Q: What does PBE give for W3MoS8 (space group P-6m2, no. 187) (+2.4% biaxial strain in the (0001) plane)?
A: The hole mass (harmonic mean over directions) is 0.585 m_e.

Q: What does PBE+D3(BJ) give for InGa3TeSe3 (space group P3m1)?
A: The hole mass (harmonic mean over directions) is 0.135 m_e, the shear modulus (Hill average) is 17.00 GPa, the Young's modulus (Hill average) is 42.53 GPa, the elastic constant C11 is 77.19 GPa and the elastic constant C12 is 21.06 GPa.

Q: What does optB88-vdW give for ZrSn2S3Se3 (space group Cm, no. 8) (remark: doubtful: the gap is so narrow that the bands may be inverted)?
A: The hole mass (harmonic mean over directions) is 0.522 m_e.

Q: What does PBE+D3(BJ) give for a two-dimensional crystal of Al4Se3S (remark: doubtful)?
A: The hole mass (harmonic mean over directions) is 2.629 m_e.

Q: What does PBE give for HfZrSi2O8 (space group I-4m2, no. 119) (-4.5% biaxial strain in the (110) plane)?
A: The hole mass (harmonic mean over directions) is 2.568 m_e.

Task: estimate the vdW-DF-C09 result for Ba2AlTaO6 (space group P4/mmm, no. 123) (-1% biaxial strain in the (100) plane) (remark: doubtful).
Answer: hole mass (harmonic mean over directions) 1.341 m_e

Q: What does PBEsol give for Pb2Cd2SnSe5 (space group R3m, no. 160) (remark: doubtful: the gap is so narrow that the bands may be inverted)?
A: The hole mass (harmonic mean over directions) is 0.196 m_e.

Q: What does GLLB-SC give for K2PtC2 (space group P-3m1, no. 164) (+3% uniaxial strain along [11-20], other dimensions held) (remark: doubtful)?
A: The hole mass (harmonic mean over directions) is 0.569 m_e.

Task: estimate the PBEsol result for ScF3 (space group Pm-3m, no. 221) (remark: doubtful).
Answer: hole mass (harmonic mean over directions) 3.697 m_e

Task: estimate the PBE result for BaSnHfZrO6 (space group R3m, no. 160).
Answer: hole mass (harmonic mean over directions) 1.251 m_e

Task: estimate the LDA result for RbO4Cl (space group F-43m, no. 216) (remark: doubtful).
Answer: hole mass (harmonic mean over directions) 2.484 m_e

Q: What does mBJ give for Zn2SnSiO6 (space group R3, no. 146) (-1.2% biaxial strain in the (0001) plane) (remark: doubtful)?
A: The hole mass (harmonic mean over directions) is 2.250 m_e.

Task: estimate the r2SCAN result for CsRbH2 (space group P4/mmm, no. 123).
Answer: hole mass (harmonic mean over directions) 0.771 m_e

Q: What does PBEsol give for Ca2ZrTiO6 (space group P4/mmm, no. 123) (remark: doubtful)?
A: The hole mass (harmonic mean over directions) is 1.436 m_e.

Task: estimate the r²SCAN+D4 result for In2GaAlO6 (space group R3) (+3% biaxial strain in the (0001) plane, other dimensions held).
Answer: hole mass (harmonic mean over directions) 2.646 m_e

Task: estimate the r²SCAN+D3(BJ) result for NbOCl3 (space group P-421m, no. 113) (+2.4% uniaxial strain along [100]) (remark: doubtful).
Answer: hole mass (harmonic mean over directions) 3.192 m_e